Computed values

Formula  Symmetry  Case  Theory  Remark  Result
Li3HoSb2  No. 164  holmium interstitial, growth conditions most conducive to defect formation  r2SCAN with HSE06 band edges  -  formation energy with Fermi level at valence band top (charge +3) 1.52 eV; formation energy with Fermi level at valence band top (charge +2) 1.60 eV; formation energy with Fermi level at valence band top (charge +1) 1.71 eV; formation energy with Fermi level at valence band top (charge 0) 1.84 eV
CdI2-type CoBr2 (10-10) surface  -  Br termination above Co  r2SCAN+U+rVV10  -  outer atoms move out from slab middle (Br) 0.21 Å
NaVSe2 (11-26) surface  No. 166  Se termination above NaV  r2SCAN  -  tensile surface stress averaged over directions 0.7 N/m
TlBaVO4 (101) surface  No. 62  2 O termination above Tl, from the bulk band edges  r2SCAN  -  electron affinity 2.2 eV
ZnAl2Te4  I-4  F on Te's site  HSE06  -  transition level above valence band (+1/-1) 1.46 eV; transition level below conduction band (+1/-1) 0.98 eV
LuNbO4  No. 13  oxygen interstitial  r2SCAN with HSE06 band edges  -  zero phonon line (electron capture at charge -1) 2.62 eV; relaxation energy (electron capture at charge -1) 1.43 eV; mean phonon energy (electron capture at charge -1) 71 meV; lower bound on the Huang Rhys factor (electron capture at charge -1) 20.1; classical barrier to nonradiative capture (electron capture at charge -1) 0.25 eV; emission peak if radiative (electron capture at charge -1) 1.19 eV
HgBeSe2  Pna21  Al on Be's site, in the growth that favours it most  r2SCAN with HSE06 band edges  -  formation energy with Fermi level in mid gap -0.04 eV
YCuTe2  No. 156  copper interstitial, growth conditions most conducive to defect formation  r2SCAN+rVV10 with HSE06 band edges  -  formation energy with Fermi level in mid gap 0.74 eV
FeN2 (101) surface  No. 58  N termination above Fe  r2SCAN  -  work function 4.5 eV
LaAg2 (011) surface  No. 74  LaAg termination above Ag  r2SCAN  -  work function 3.0 eV
Mn3Sn2  No. 62  dilute Si dopant  r2SCAN  it replaces Sn  heat of solution at saturation 0.90 eV; change of volume -12.2 Å³ per solute atom; solute moment -0.2 μB
Mn6Ga2C  P4/mmm  (101) surface, ending in half a plane of Mn over MnGa  r2SCAN  -  outer atoms move out from slab middle (Mn) -0.10 Å